| Compound | Case | Functional | Remark | Result |
|---|---|---|---|---|
| pristine (-111) facet of monoclinic-phase ZrO2 | ordered monolayer of the thiol C6H6S (R-SH → RS* + H*, R = phenyl, H* on a surface anion), 2.25 molecules per nm², 1 per cell | optB88-vdW on rev-vdW-DF2 geometries | this kind of calculation missed its lab check; such changes were mostly too negative | coating-induced vacuum level shift without band bending -0.50 eV |
| dimerized Si(100)-(2×1) with one terminal Si-Cl bond per dimer atom | etch step (*O)(*Si)(*SiCl)SiCl + Cl2(g) → (*Si)(*SiCl)SiCl2 + *OCl (Cl2 breaking the Si-O back bond; O inserted in one of its back bonds), 1.18 nm² cell | r2SCAN+rVV10 | its k-points omit Γ, so the gap may be too wide | slab HOMO energy vs. vacuum before the reaction step -6.27 eV; slab conduction band minimum (CBM) including surface states, relative to vacuum, before reaction -4.56 eV; E_HOMO − E_vac of the slab (after the step, any gaseous product desorbed) -6.26 eV; bottom of the slab's unoccupied states relative to vacuum at the end of the step, with any evolved gas removed -4.72 eV |
| 3-layer stack of GaSe in AbbA CaaC AbbA stacking | sites lettered from the bottom, anions in capitals | rev-vdW-DF2 with spin-orbit coupling | not checked against measurements | difference in mean electrostatic potential at the atomic sites (layer 2 minus layer 1, counted from the bottom) 36.0 mV; difference in mean electrostatic potential at the atomic sites (layer 3 minus layer 2, counted from the bottom) -36.0 mV |
| EtNH2 adsorbed on α-quartz SiO2(0001) with 9.7 geminal silanols per nm² | coverage 0.70 per nm², intact | r2SCAN+rVV10 | - | adsorbate charge state from Bader charge analysis (net charge, electron gain negative) 0.12 e; change in vacuum level on adsorption -0.63 eV |
| O at an interstitial site in amorphous InGaZnO4 formed by cooling at 3 K/ps | at a site where it rests at charge 0 as a peroxide ion, with O bonded to In at 2.19 Å, In at 2.22 Å, Zn at 2.26 Å, and O bonded to Ga at 2.10 Å, Zn at 2.11 Å, Fermi level at the conduction band minimum, against ½O2 | HISS | a learned potential made the glass; not checked against measurements, and a related check on crystals missed; one site in one model | formation energy of the defect in the 0 charge state 1.04 eV; formation energy of the defect in the -2 charge state -2.21 eV |
| CH3C(CH2)NCHCNC* → CH3C(CH2)NCHC* + CN* on Ni-terminated δ-Ni2Si(100) (lattice parameters b < a < c) | - | rev-vdW-DF2 | this method missed its lab check | activation energy (E_a) relative to the adsorbed reactant state 0.87 eV |
| unmodified gold (111) | ordered monolayer of the thiol C4H10S (R-SH → RS* + ½ H2, R = butyl) | BEEF-vdW on rev-vdW-DF2 geometries | not checked against measurements; without the metal adatoms that real thiolates bind; without the herringbone reconstruction; a small difference, which magnifies errors | differential reaction energy per molecule from 3.92 to 4.58 molecules/nm² (negative = favorable) -0.2 eV; differential reaction energy per molecule from 4.58 to 5.49 molecules/nm² (negative = favorable) 0.8 eV |
| bare Ru(0001) slab | tetrakis(dimethylamido)hafnium adsorbed on a full inhibitor layer of methanesulfonic acid (bound by MeSO3H → CH3SO3* + ½ H2; 5.7 per nm²), less one molecule per cell,, 1.57 nm² cell, gas at 10 Pa | transition-state theory on optB88-vdW//r2SCAN+rVV10 | not checked against measurements; the inhibitors move aside, over an unknown barrier; with estimated vibrations | log10 θ_eq of the intact molecule at 250 °C, neglecting reactions -3.6 |